Zr2Rh (space group I4/mcm, #140) / r²SCAN / lattice constant a: 6.493 Å / lattice constant c: 5.657 Å / density: 7.947 g/cm³ / mean distance to the nearest neighbour: 2.802 Å / shortest distance between two atoms: 2.802 Å [lab value: a = 6.49, c = 5.605 Å (CuAl2 type, reacted at 1130 C)]
lithium fluoride, (001) surface slab, about 10 Å thick, with Na for the outermost Li / PBEsol / mean distance to the nearest neighbour: 2.002 Å / height between the outermost atoms: 8.640 Å / distance from a replaced site to the nearest atom of the rest of the film: 2.002 Å
Si2CGe(11-20) slab (space group P3m1, #156), 3.4 Å film / PBEsol / density of states within about 0.2 eV of the Fermi level: 0.103 states/eV per atom
platinum disulfide(001) slab (space group Pnnm, #58), 9.2 Å film / PBE (remark: doubtful: it includes the strain energy of another functional's geometry) / surface energy: 0.46 J/m2
gold(111) slab, 14.2 Å film / EAM (force field) / surface energy: 1.20 J/m2 [lab value: Au (Fm-3m): mean surface energy = 1.35 J/m²]
Ti4NbAl2C3 (space group R3m, #160) / PBEsol / density of states within about 0.4 eV of the Fermi level: 0.352 states/eV per atom
BaPb2Zr2TiO9 (space group P3m1, #156) / PBE / calculated band gap: 2.59 eV
YSc2N3 (space group P2/m), neutral N vacancy (site 2 of 4), 24-atom cell, from the pure elements / PW91 (remark: doubtful: it includes the strain energy of another functional's geometry) / formation energy: 3.69 eV
SrCu2O3(100) slab (space group Cmmm, #65), 3.9 Å film / r²SCAN (remark: doubtful: it includes the strain energy of another functional's geometry) / surface energy: 1.04 J/m2
TaNb3V2C6 (space group C2/m, #12), neutral vanadium-on-Nb antisite (site 1 of 2), 36-atom cell, from the pure elements / PET-OMAD-S (machine-learned potential) / formation energy: 0.30 eV
atokite (Pd3Sn), (111) slab, 6.9 Å film / PBEsol / work function: 4.83 eV
Hf3Zr5N8 (space group P-6m2, #187) / r²SCAN / density of states within about 0.4 eV of the Fermi level: 0.243 states/eV per atom